Computed values

Task: estimate the ωB97X-D3(BJ) result for the product complex of the gas-phase ligand exchange Zr(CH3)Cl3 + Al(CH3)3 → Zr(CH3)2Cl2 + Al(CH3)2Cl (singlet).
Answer: Zr–Cl distance (bond broken in the reaction) 2.64 angstrom, bond order (Mayer) of the Zr–Cl bond broken on going from reactants to products 0.49, Al–C distance (bond broken in the reaction) 2.03 angstrom, bond order (Mayer) of the Al–C bond broken on going from reactants to products 0.78, r_Zr–C (bond formed during the reaction) 2.56 angstrom and Zr–C Mayer BO (bond made in the reaction) 0.40